r²SCAN+SOC gives BiFeSc4 in C2/c, #15 an atomic volume of 22.8 Å³ per atom.

DSH predicts that a neutral vacant ruthenium site (VRu) in H6Mg2Ru in Fm-3m, #225 (supercell size: 72 atoms) (remark: doubtful) has a calculated largest energy gap near the Fermi level of 2.048 eV.

WC gives neutral antisite tungsten on the ruthenium sublattice (WRu) in Ge2RuW in Fm-3m, #225 (supercell size: 32 atoms) a density of states within about 0.4 eV of the Fermi energy of 0.836 states/eV per atom.

WC gives tellurium at the chlorine position (TeCl) in ClNa in Immm, #71 (biaxial ε∥ = +0.75% on (110), doping level 1/16) a total spin magnetic moment of the cell of 1 μB and a maximum site-projected spin moment of 0.338 μB.

MACE-MPA-0 (machine-learned potential) gives neutral antisite vanadium on the germanium sublattice in GeMn4SiV2 in P4/mmm, #123 (vs. pure elements, 32 atoms/cell) a defect formation enthalpy ΔHf of -0.08 eV.

HSE gives Mo3Ta(100) surface in P4/nmm, #129 (film thickness 9.5 Å) (remark: doubtful: it includes the strain energy of another functional's geometry) a surface energy per unit area of 3.84 J/m^2.

r²SCAN+rVV10 gives Rh3Ru(100) surface in I4/mmm, #139 (film thickness 3.8 Å) an E_vac − EF of 5.10 eV.

GGA-PBEsol predicts that chlorine at the carbon position (ClC) in tetragonal C2Y (1 out of 16) has a substitution energy E_sub of 1.19 eV.